Computed values

formula	method	result
Pm-3m HfRu(110) on Pca21 Bi2MoO6(100)	r²SCAN+rVV10	smallest cross-interface atomic separation 2.01 Å; potential step due to the interface dipole -0.32 eV
cubic GeTe (100)/chalcopyrite MgGeP2 (001) stack	r²SCAN+rVV10	smallest cross-interface atomic separation 2.37 Å
1T-PdTe2 (0001)/orthorhombic Cs2S3 (110) stack	r²SCAN+rVV10	smallest cross-interface atomic separation 3.34 Å; potential step due to the interface dipole 1.49 eV
bcc V (111)/hexagonal AuSn (0001) stack	r²SCAN+rVV10	smallest cross-interface atomic separation 2.59 Å; work function difference (film minus the substrate) -0.80 eV
hexagonal TiB2 (0001)/tetragonal ZnSiAs2 (110) stack	r²SCAN+rVV10	smallest cross-interface atomic separation 2.43 Å; potential step due to the interface dipole 0.38 eV
tetragonal ZnP2 (001)/SiC (100) [F-43m] stack	r²SCAN+rVV10	smallest cross-interface atomic separation 1.70 Å
hexagonal Co (0001)/rhombohedral ZnGeO3 (0001) stack	r²SCAN+rVV10	smallest cross-interface atomic separation 2.55 Å; potential step due to the interface dipole 0.34 eV
cubic LaS (100)/orthorhombic Rh2S3 (100) stack	r²SCAN+rVV10	smallest cross-interface atomic separation 2.78 Å; potential step due to the interface dipole -3.07 eV
cubic CoAl (111)/orthorhombic CaH2 (001) stack	r²SCAN+rVV10	smallest cross-interface atomic separation 1.56 Å; potential step due to the interface dipole 2.15 eV
orthorhombic Cu3Sn (001)/rhombohedral RbDyO2 (10-11) stack	r²SCAN+rVV10	smallest cross-interface atomic separation 2.11 Å; potential step due to the interface dipole 3.70 eV
bcc Ta (110)/fluorite CaF2 (111) stack	r²SCAN+rVV10	smallest cross-interface atomic separation 2.08 Å; potential step due to the interface dipole 1.82 eV
hexagonal MgB2 (10-11)/tetragonal MgF2 (100) stack	r²SCAN+rVV10	smallest cross-interface atomic separation 1.81 Å; potential step due to the interface dipole -0.64 eV
cubic VH2 (111)/rhombohedral MgPSe3 (0001) stack	r²SCAN+rVV10	smallest cross-interface atomic separation 2.29 Å; potential step due to the interface dipole -0.39 eV
TaN (10-11) [P-6m2]/rhombohedral Bi2Te3 (0001) stack	r²SCAN+rVV10	smallest cross-interface atomic separation 2.82 Å
tetragonal Pd4Se (100)/rhombohedral CaPdF6 (01-12) stack	r²SCAN+rVV10	smallest cross-interface atomic separation 2.13 Å; potential step due to the interface dipole -2.77 eV
I-4 Zr3Te(100) on P4/nmm AgLaOS(001)	r²SCAN+rVV10	smallest cross-interface atomic separation 2.63 Å; potential step due to the interface dipole -1.03 eV
P6/mmm YCu5(0001) on F-43m ZnTe(110)	r²SCAN+rVV10	smallest cross-interface atomic separation 2.40 Å; potential step due to the interface dipole 0.01 eV
bcc Ta (110)/rhombohedral B (10-11) stack	r²SCAN+rVV10	smallest cross-interface atomic separation 2.12 Å; potential step due to the interface dipole 0.54 eV
Im-3m Cr(110) on F-43m ZrCoBi(110)	r²SCAN+rVV10	smallest cross-interface atomic separation 2.60 Å; potential step due to the interface dipole 0.80 eV
cubic Mo3Si (110)/cubic ZnSe (110) stack	r²SCAN+rVV10	smallest cross-interface atomic separation 2.52 Å; potential step due to the interface dipole -0.76 eV
hexagonal Ta4AlC3 (0001)/tetragonal HgCdTe2 (001) [zincblende (100)] stack	r²SCAN+rVV10	smallest cross-interface atomic separation 2.71 Å; potential step due to the interface dipole 0.66 eV
bcc Cs (110)/cubic AlAs (110) stack	r²SCAN+rVV10	smallest cross-interface atomic separation 3.50 Å; potential step due to the interface dipole -2.05 eV
δ-Ni2Si (001)/cubic RuSi (100) stack	r²SCAN+rVV10	smallest cross-interface atomic separation 2.19 Å; potential step due to the interface dipole -0.10 eV
Immm V3B4(001) on P-4m2 Si3Ge(112) [diamond structure (110)]	r²SCAN+rVV10	smallest cross-interface atomic separation 2.14 Å; potential step due to the interface dipole -1.19 eV